crystal; system; theory; remark; result
the aqueous cleavage of the Si-O bond of Si(OH)3-OSi(OH)2F (a cluster model of SiO2) by water; 3 further explicit waters, in pure water, associative path; ωB97M-V/SMD//B3LYP-D4; "this method missed its lab check; the change with temperature is unreliable"; "free energy of activation ΔG_act (80 °C, max. rise from reactants or any prior minimum) 87.3 kJ mol⁻¹; log10(k_Eyring/s⁻¹) per bond at 80 °C in pure water -0.1; free energy of activation ΔG_act (160 °C, max. rise from reactants or any prior minimum) 104.3 kJ mol⁻¹; log10(k_Eyring/s⁻¹) per bond at 160 °C in pure water 0.4"
Si–O bond cleavage in Si(OH)3-OGe(OH)3 (a cluster model of SiGe oxide) by aqueous H2F3⁻; microsolvated by 3 extra waters, 1 mol/L etchant, associative route; ωB97M-V/SMD//B3LYP-D4; "this method missed its lab check; the change with temperature is unreliable"; "free energy of activation ΔG_act (80 °C, max. rise from reactants or any prior minimum) 50.9 kJ mol⁻¹; lg(k/s⁻¹) per bond from Eyring theory at 80 °C and c(etchant) = 1 mol/L 5.3"